{"compound": "HgSeTe2Zn2", "space_group": "#156", "system": "(10-10) biaxial strain, ε = +4.5%", "method": "GW (G₀W₀@PBEsol)", "remark": "doubtful: the gap is so narrow that the bands may be crossed or inverted", "calculated direct band gap [eV]": 0.120}
{"compound": "S4SnV", "space_group": "#10", "system": "ε_[001] = +1.6%, uniaxial", "method": "r2SCAN", "net magnetization [Bohr magnetons per atom]": 0.16}